Calculated properties

compound, symmetry, functional, remark, alloy formation enthalpy from the R3̄m parent compounds Mn₂AuC and Fe₂AuC [meV/atom]
Mn₃FeAu₂C₂, Pm, rev-vdW-DF2, doubtful: it includes the strain energy of another functional's geometry, -8.320